Computed values

DFT (PBE) predicts that PdNiGe2 [P2_1/m] has an enthalpy of formation of -0.36 eV per atom.